First-principles data

DFT-HSE06 predicts that MgZnSe2 [Cmmm] has a formation energy per atom of -1.10 eV atom⁻¹.

optPBE-vdW gives Ti3WIr2 [P4/mmm] (remark: doubtful: it includes the strain energy of another functional's geometry) a formation energy per atom of -0.65 eV atom⁻¹.

SG4 gives ZrSnMoSe6 [P-31c] (remark: doubtful: it includes the strain energy of another functional's geometry) a formation energy per atom of -0.62 eV atom⁻¹.

HSE06+D3(BJ) predicts that a two-dimensional structure of MoReS3Te [Pmn21] (1L) (remark: doubtful: it includes the strain energy of another functional's geometry) has a formation energy per atom of -0.39 eV atom⁻¹.

r²SCAN+SOC predicts that La3NPSb [P21/m] (remark: doubtful: it includes the strain energy of another functional's geometry) has a formation energy per atom of -1.58 eV atom⁻¹.

r²SCAN+rVV10 predicts that PdTeO3 [P21/m] has a formation energy per atom of -0.85 eV atom⁻¹.

DFT-HSE06 gives LaYTaNbO8 [C2] a formation energy per atom of -3.38 eV atom⁻¹.

rVV10 gives TaSn2S4Se2 [Cm] a formation energy per atom of -0.59 eV atom⁻¹.